Compound  Case  Theory  Remark  Thermodynamically stable charge state for all Fermi levels in the ZnO gap [e]
V_O defect in the vicinity of the interface between a-Al2O3 and the (11-20) surface of ZnO  1.3 Å deep in the a-Al2O3 layer measured from interface 2, bonded to 2 Al and 1 Zn  HSE06 hybrid DFT  one site in one model; shallow levels aren't counted; a lower structure may be missing  2